Computed values

Q: What does DFT (r2SCAN) give for Sb on the Mo site (Sb_{Mo}) (next to 6 Te) in Mo₄SSe₃Te₄ [P3m1] (1/16 substitution)?
A: The calculated gap between filled and empty levels is 0.000 eV.

Task: estimate the optB88-vdW result for SiGe [Imm2] (under -1% of biaxial strain in the (001) plane ({10-10} on the underlying hexagonal axes)).
Answer: calculated gap between filled and empty levels 0.075 eV